Calculated properties

Q: What does LDA give for the (001) facet of galena (lead sulfide) (Fm-3m) (slab thickness = 9.0 Å) (remark: doubtful: it includes the strain energy of another functional's geometry)?
A: The surface formation energy is 0.38 J m⁻².

Task: estimate the PBE result for the (100) surface of TiNbO4 (I-4m2) (7.9 Å film).
Answer: surface formation energy 0.56 J m⁻²

Q: What does PBEsol give for Mn3Pt(0001) surface (P6_3/mmc) (slab thickness = 6.0 Å) (remark: doubtful)?
A: The surface formation energy is 3.08 J m⁻².

Task: estimate the PBEsol result for LaMn2Si2(101) surface (I4/mmm) (slab thickness = 11.1 Å).
Answer: surface formation energy 1.93 J m⁻²

Q: What does WC give for MoSi2-type Hf2Cu(001) surface (slab thickness = 22.3 Å) (remark: doubtful: it includes the strain energy of another functional's geometry)?
A: The surface formation energy is 2.74 J m⁻².

Q: What does PET-OMAD-S+D3(BJ) (machine-learned potential) give for the (100) facet of Li3PSe4 (lithium tetraselenophosphate) (I-42m) (slab thickness = 11.9 Å)?
A: The surface formation energy is 0.62 J m⁻².

Task: estimate the AM05 result for B20 manganese monosilicide(001) surface (P2_13) (slab thickness = 8.9 Å) (remark: doubtful: it includes the strain energy of another functional's geometry).
Answer: surface formation energy 2.64 J m⁻²

Q: What does PET-MAD-S 1.6 (machine-learned potential) give for AlBN2(11-20) surface (R3m) (slab thickness = 14.2 Å) (remark: doubtful: the cells may differ in a second way, such as a distortion that only some of them made, so their differences needn't come from the stated change)?
A: The surface formation energy is 0.70 J m⁻².

Q: What does PET-MAD-S 1.6 (machine-learned potential) give for WGeSi(110) surface (I4mm) (slab thickness = 11.6 Å)?
A: The surface formation energy is 1.73 J m⁻².

Q: What does PBE give for Pt3Pd2(10-11) surface (R-3m) (slab thickness = 7.1 Å) (remark: doubtful: it includes the strain energy of another functional's geometry)?
A: The surface formation energy is 1.74 J m⁻².

Q: What does r2SCAN give for the (110) surface of IrNiGeSi (Pmm2) (6.8 Å film)?
A: The surface formation energy is 1.02 J m⁻².

Q: What does PBEsol give for the (11-20) surface of ZrSiC2 (R3m) (9.9 Å film)?
A: The surface formation energy is 1.36 J m⁻².

Task: estimate the PET-OMAD-S (machine-learned potential) result for Rb2PdC2(11-20) surface (P-3m1) (slab thickness = 10.7 Å).
Answer: surface formation energy 0.26 J m⁻²

Q: What does PBEsol+D3 give for LiInF4(010) surface (Pbcn) (slab thickness = 11.7 Å) (remark: doubtful: it includes the strain energy of another functional's geometry)?
A: The surface formation energy is 0.80 J m⁻².

Task: estimate the SevenNet-l3i5 (machine-learned potential) result for 1T-platinum ditelluride(10-10) surface (slab thickness = 14.0 Å).
Answer: surface formation energy 0.40 J m⁻²

Task: estimate the PET-MAD-S 1.6 (machine-learned potential) result for the (100) facet of low cristobalite (silica) (slab thickness = 5.0 Å).
Answer: surface formation energy 0.80 J m⁻²
Experiment gives SiO2 (phase not stated) a mean surface energy of 0.2577 J/m² (powder, filler surface in air, sum of dispersion and polar components, gravimetric wetting measurement).

Task: estimate the PBE result for loellingite iron diarsenide(010) surface (slab thickness = 12.0 Å) (remark: doubtful).
Answer: surface formation energy 1.27 J m⁻²

Q: What does vdW-DF2 give for ordered Hf0.5Zr0.5O2(001) surface (P2_1/c) (slab thickness = 8.0 Å) (remark: doubtful: it includes the strain energy of another functional's geometry)?
A: The surface formation energy is 1.54 J m⁻².

Task: estimate the PET-OMat-S (machine-learned potential) result for ZnBi(001) surface (Pbca) (slab thickness = 12.7 Å).
Answer: surface formation energy 0.12 J m⁻²

Q: What does MACE-MPA-0 (machine-learned potential) give for Co2Al5(100) surface (C2/m) (slab thickness = 8.4 Å)?
A: The surface formation energy is 1.42 J m⁻².

Task: estimate the PBEsol result for KFe2As2(101) surface (I4/mmm) (slab thickness = 3.6 Å) (remark: doubtful: it includes the strain energy of another functional's geometry).
Answer: surface formation energy 0.95 J m⁻²

Q: What does PBEsol give for RuPt4(001) surface (Immm) (slab thickness = 20.7 Å)?
A: The surface formation energy is 2.10 J m⁻².

Task: estimate the PBEsol result for LiBaBi(11-20) surface (P-6m2) (slab thickness = 12.1 Å).
Answer: surface formation energy 0.66 J m⁻²

Q: What does rigid-ion Morse (force field) give for ordered Ge0.5Si0.5O2(100) surface (Cmmm) (slab thickness = 15.2 Å)?
A: The surface formation energy is 2.00 J m⁻².

Q: What does MACE-MPA-0 (machine-learned potential) give for TiPdSi2(010) surface (Pmn2_1) (slab thickness = 11.8 Å)?
A: The surface formation energy is 0.86 J m⁻².

Task: estimate the PBE result for L12 LaPd3(111) surface (slab thickness = 7.2 Å) (remark: doubtful: it includes the strain energy of another functional's geometry).
Answer: surface formation energy 1.08 J m⁻²

Q: What does MACE-MPA-0 (machine-learned potential) give for the (001) surface of pyrite-type OsS2 (Pa-3) (11.2 Å film)?
A: The surface formation energy is 1.32 J m⁻².

Task: estimate the r2SCAN result for the (100) facet of Rb2CdCl4 (rubidium tetrachlorocadmate) (I4/mmm) (slab thickness = 10.4 Å) (remark: doubtful: it includes the strain energy of another functional's geometry).
Answer: surface formation energy 0.18 J m⁻²

Q: What does PET-OMAD-S (machine-learned potential) give for ordered Hf0.25Zr0.75O2(010) surface (Immm) (slab thickness = 6.9 Å)?
A: The surface formation energy is 0.81 J m⁻².

Q: What does PET-MAD-S 1.6 (machine-learned potential) give for Ga3P2As(110) surface (Cmc2_1) (slab thickness = 11.4 Å)?
A: The surface formation energy is 0.72 J m⁻².

Task: estimate the PBE result for orthorhombic iron tetraboride(010) surface (slab thickness = 7.9 Å) (remark: doubtful: it includes the strain energy of another functional's geometry).
Answer: surface formation energy 3.53 J m⁻²

Q: What does PBE give for GeSnSTe(11-20) surface (R3m) (slab thickness = 8.3 Å)?
A: The surface formation energy is 0.16 J m⁻².